1. orthorhombic zirconium ruthenium phosphide, +1% [001] uniaxial strain, lateral dimensions fixed: r²SCAN mean distance to the nearest neighbour 2.522 Å, shortest distance from P to its first shell of neighbours 2.405 Å, longest distance from P to its first shell of neighbours 2.770 Å
2. Ag$_8$SbAs$_3$ (space group Amm2), same cell size and shape as Cu$_8$SbAs$_3$: PBE mean distance to the nearest neighbour 2.453 Å, mean distance from the Ag site to its first shell of neighbours 2.681 Å